Computed values

formula; symmetry; case; method; phonon frequency at 50% of cumulative κ_lat (grain size 100 nm) [cm-1]; phonon frequency at 90% of cumulative κ_lat (grain size 100 nm) [cm-1]
Cu2CdSnSe3S; No. 8; at T = 300 K; r²SCAN; 36; 82
orthorhombic CuTa2O6; No. 47; at T = 600 K; r²SCAN; 78; 167
RuGa2; No. 70; at T = 600 K; r²SCAN; 105; 204
delafossite AgScO2; -; at T = 300 K; r²SCAN; 135; 312
half-Heusler ScAuSn; No. 216; at T = 600 K; r²SCAN; 56; 129
BeGeN2; No. 33; at T = 600 K; r²SCAN; 144; 317
Cr4OF11; No. 5; at T = 600 K; r2SCAN+U; 95; 241
YBi(PO4)2; No. 119; at T = 300 K; r²SCAN; 76; 274
double perovskite Ca2MnWO6; -; at T = 600 K; r2SCAN+U; 73; 271
Mg2VO3; No. 164; at T = 300 K; r2SCAN+U; 222; 369
Zn2GeSiN4; I-42m; at 300 K; r²SCAN; 120; 234
rock salt GaN; No. 225; at T = 300 K; r²SCAN; 177; 387